Boltzmann equation in PET-MAD, on a structure that the potential relaxed and DFT didn't predicts that BeSr2Sb2 (Ibam) (temperature: 300) has an orientationally averaged κ_ph at room temperature from the BTE with MLIP force constants of 3.29 W m-1 K-1, a maximum directional lattice thermal conductivity κ_lat at room temperature (BTE with MLIP force constants) of 3.83 W m-1 K-1, a smallest eigenvalue of κ_lat (ML potential, phonon BTE, T = 300 K) of 2.64 W m-1 K-1, a ratio of maximum to minimum directional lattice thermal conductivity at room temperature from the Boltzmann transport equation with a machine learning interatomic potential of 1.45, a MLIP-BTE average κ_lat at room temperature with no isotope scattering of 3.32 W m-1 K-1 and an average phonon linewidth-to-frequency ratio at room temperature from the Boltzmann transport equation with a machine-learned interatomic potential of 0.99 %. Boltzmann equation in PET-MAD, on a structure that the potential relaxed and DFT didn't gives InTe (R3m) (temperature: 300) an orientationally averaged κ_ph at room temperature from the BTE with MLIP force constants of 5.44 W m-1 K-1, a maximum directional lattice thermal conductivity κ_lat at room temperature (BTE with MLIP force constants) of 7.71 W m-1 K-1, a smallest eigenvalue of κ_lat (ML potential, phonon BTE, T = 300 K) of 0.91 W m-1 K-1, a ratio of maximum to minimum directional lattice thermal conductivity at room temperature from the Boltzmann transport equation with a machine learning interatomic potential of 8.51, a MLIP-BTE average κ_lat at room temperature with no isotope scattering of 5.51 W m-1 K-1 and an average phonon linewidth-to-frequency ratio at room temperature from the Boltzmann transport equation with a machine-learned interatomic potential of 1.13 %. In experiments on InTe (I4/mcm), the thermal conductivity is 0.5 W/(m K) (300 K, lattice part, approximate).